With AM05, we obtain for GaFeN2 (P-4m2) a density of states within about 0.4 eV of the Fermi energy of 0.656 states/eV per atom.
With PET-OMat-S (machine-learned potential), we obtain for Ni₅PdSnSr₂ (No. 8) a volume per atom of 17.8 Å³/atom.
Calculations on Mo substituting for Fe in Fe2B (I4/mcm) (1 in 16) with r2SCAN yield a density of states within about 0.4 eV of the Fermi energy of 0.516 states/eV per atom, a degree of spin polarisation around E_F of -27.64 %, a total spin moment m_s of the cell of 31.6 μB and a largest local magnetic moment (spin contribution) of 2.436 μB.
Calculations on a (110)-oriented surface of AgBiF₂S (No. 63) (t_film = 11.0 Å) with HSE06 (remark: doubtful: the cells may differ in a second way, such as a distortion that only some of them made, so their differences needn't come from the stated change) yield a computed bandgap of 3.79 eV.
With PBEsol, we obtain for a (100)-oriented surface of Al₄InSb₅ (No. 82) (t_film = 9.8 Å) a surface energy per unit area of 0.82 J/m².
With r2SCAN, we obtain for substitutional Nb on the Ni site in L10 NiPt (No. 123) (on 1 of 16 sublattice sites) a density of states within about 0.4 eV of the Fermi energy of 1.011 states/eV per atom, a degree of spin polarisation around E_F of -56.27 %, a total spin moment m_s of the cell of 17.39 μB and a largest local magnetic moment (spin contribution) of 0.958 μB.
With MACE-MPA-0 (machine-learned potential), we obtain for substitutional Cu on the Zn site in Al₂Au₄LaZn (No. 166) (on 1 of 4 sublattice sites) a substitutional energy of 0.24 eV.
With r2SCAN+D3(BJ)-ATM, we obtain for a neutral Cu interstitial in Zn4SSe3 (P3m1) (32-atom cell, from the pure elements) a defect formation energy of 2.90 eV.
With r2SCAN, we obtain for substitutional Si on the As site in chalcopyrite As₂CdGe (No. 122) (on 1 of 16 sublattice sites) a unit-cell parameter a of 5.968 Å, a c-axis lattice parameter of 11.31 Å, an average distance from the dopant site to its 4 nearest neighbors of 2.483 Å and a ΔV_atom/V_atom of -0.267 %.
With r2SCAN, we obtain for Cd₃Se₄TeZn₂ (No. 160) a unit-cell parameter a of 4.250 Å and a c-axis lattice parameter of 52.79 Å.
With HISS+SOC, we obtain for the (010) surface of Cd5S2SeTe2 (Cm) (4.3 Å film) an ionisation energy of 6.41 eV.
With PBEsol, we obtain for substitutional Nb on the In site (site 1 of 2) in super-Cmcm InSb (on 1 of 12 sublattice sites) (remark: doubtful: a missing or small moment may come from starting with too little spin, or none) a substitutional energy of 1.22 eV.
With r2SCAN+D3(BJ), we obtain for neutral H in an interstitial position in NbS₄W (No. 1) (36-site supercell) a density of states within about 0.4 eV of the Fermi energy of 0.359 states/eV per atom.
With HSE06, we obtain for AuCu₂Ti (No. 225) (remark: doubtful: it includes the strain energy of another functional's geometry) a formation energy from the elements of -0.14 eV per atom.
Calculations on a (100)-oriented surface of Ge₂LaPdSi (No. 107) (t_film = 8.9 Å) with PBEsol yield a computed bandgap of 0.00 eV.
With PET-MAD-S 1.6 (machine-learned potential), we obtain for a neutral Y-on-Sc antisite in YScAgCu (P4mm) (32-atom cell, from the pure elements) a defect formation energy of 0.09 eV.
With rMS-RPBEl, we obtain for the (11-20) surface of Hg3S2Se (P3m1) (6.3 Å film) a CBM depth below vacuum of 4.39 eV.
Calculations on ZrSnPtSe4S2 (Cm) with MS1 (remark: doubtful: it includes the strain energy of another functional's geometry) yield a formation energy from the elements of -0.72 eV per atom.
With TM, we obtain for a neutral vacancy on the O sublattice (next to 1 Nb) in NbO₁₀VW₂ (No. 99) (28-site supercell) (remark: doubtful: the moment doesn't fit the electron count, so bands are partly filled on this k-mesh) a total spin moment m_s of the cell of 0.617 μB and a largest local magnetic moment (spin contribution) of 0.801 μB.
With r2SCAN+rVV10, we obtain for substitutional Cd on the Ga site in AgF₆Fr₂Ga (No. 225) (on 1 of 4 sublattice sites) a total spin moment m_s of the cell of 1 μB and a largest local magnetic moment (spin contribution) of 0.207 μB.
Calculations on Al₃La₂Pt₄Sn (No. 115) with PBEsol yield a density of states within about 0.4 eV of the Fermi energy of 0.593 states/eV per atom.
Calculations on a (001)-oriented surface of Ni₈SbSn₂ (No. 71) (t_film = 16.4 Å) with r2SCAN+rVV10 yield a surface energy per unit area of 2.27 J/m².
With optB86b-vdW, we obtain for substitutional Sb on the Sn site (site 5 of 7) in Ge₆Si₃Sn₇ (No. 156) (on 1 of 21 sublattice sites) a density of states within about 0.4 eV of the Fermi energy of 0.209 states/eV per atom.
With r2SCAN+SOC, we obtain for Mg substituting for Bi in PtPdAuBi (F-43m) (1 in 8) a substitutional energy of -1.68 eV.
With PBEsol, we obtain for a sheet of OSbSe (No. 5) (4 monolayers) a computed smallest valence-to-conduction band gap at the same k-point of 1.039 eV.
Calculations on Hf₂Se₁₀V₂Zr (No. 12) with optB86b-vdW yield a density of states within about 0.4 eV of the Fermi energy of 0.507 states/eV per atom, a degree of spin polarisation around E_F of 66.32 % and a largest local magnetic moment (spin contribution) of 1.205 μB.
With r2SCAN, we obtain for substitutional Y on the La site in AuLaSi (No. 187) (on 1 of 8 sublattice sites) a substitutional energy of 0.19 eV.
Calculations on a (100)-oriented surface of Cl₄Cs₂Mg (No. 139) (t_film = 5.1 Å) with PBEsol yield a CBM depth below vacuum of 1.38 eV.
With r2SCAN, we obtain for Se substituting for Ti in Ba2TiO4 (P21/c) (1 in 4) a unit-cell parameter a of 6.068 Å, a unit-cell edge length b of 7.663 Å, a c-axis lattice parameter of 12.17 Å, an average distance from the dopant site to its 4 nearest neighbors of 1.974 Å and a ΔV_atom/V_atom of 1.956 %.
Calculations on As₂GeHf₆ (No. 189) with PET-OMat-S (machine-learned potential) yield a B_0 of 134 GPa.
Calculations on a sheet of CdI2-type S₂Si (1 monolayer) with HSE06+D3 yield a computed smallest valence-to-conduction band gap at the same k-point of 2.992 eV.
Calculations on a (001)-oriented surface of Ag₂RaSe₄Si (No. 23) (t_film = 12.5 Å) with r2SCAN yield a surface energy per unit area of 0.31 J/m².